Calculated properties

[LAK on r²SCAN geometries] Zr-doped SnO2 (P42/mnm, 6.25% of Sn sites substituted, 1.7×10²¹ cm⁻³), neutral dopants in a periodic supercell, undoped r2SCAN lattice parameters, without SOC (remark: not checked against measurements): mean energy of the second-lowest Zr d level in the conduction band (above the valence band edge) = 5.61 eV, bottom of the second-lowest Zr d level in the conduction band (above the valence band edge) = 5.10 eV, top of the second-lowest Zr d level in the conduction band (above the valence band edge) = 5.85 eV, filling of the second-lowest Zr d level in the conduction band = 0.0 %, share on Zr of the second-lowest Zr d level in the conduction band = 63 %
[TASK on r²SCAN geometries] InGaZnO4 (R3m) with Zr on 6.25% of the In sites (7.7×10²⁰ cm⁻³), crystal with Ga and Zn in separate layers, periodic array of neutral dopants, at the undoped r2SCAN lattice, no spin-orbit coupling (remark: not checked against measurements): mean energy of the second-lowest Zr d level in the conduction band (above the valence band edge) = 5.54 eV, bottom of the second-lowest Zr d level in the conduction band (above the valence band edge) = 5.37 eV, top of the second-lowest Zr d level in the conduction band (above the valence band edge) = 5.63 eV, filling of the second-lowest Zr d level in the conduction band = 0.0 %, share on Zr of the second-lowest Zr d level in the conduction band = 65 %
[TASK on r²SCAN geometries] Zr-doped ZnO (P63mc, 6.25% of Zn sites substituted, 2.6×10²¹ cm⁻³), neutral dopants in a periodic supercell, undoped r2SCAN lattice parameters, without SOC (remark: not checked against measurements): mean energy of the second-lowest Zr d level in the conduction band (above the valence band edge) = 5.14 eV, bottom of the second-lowest Zr d level in the conduction band (above the valence band edge) = 4.49 eV, top of the second-lowest Zr d level in the conduction band (above the valence band edge) = 7.20 eV, filling of the second-lowest Zr d level in the conduction band = 0.0 %, share on Zr of the second-lowest Zr d level in the conduction band = 59 %